First-principles data

Crystal  Case  Method  Remark  Stable charge state at the a-InGaZn₄O₇ VBM [e]  Stable charge state at the CBM of amorphous InGaZn₄O₇ [e]
V_O + S near the interface of a-HfO₂ on a-InGaZn₄O₇  0.6 Å into the amorphous InGaZn4O7 from interface 1  hybrid DFT (HSE06)  one site in one model; shallow levels aren't counted; includes a wider rearrangement of the stack  4  0.00